compound, symmetry, theory, ΔE(VB1–VB2) [eV]
Tl2CuInF6, Fm-3m, DFT (r2SCAN), 0.00
(H3O)2ZrF6, C2/c, r²SCAN+rVV10, 0.00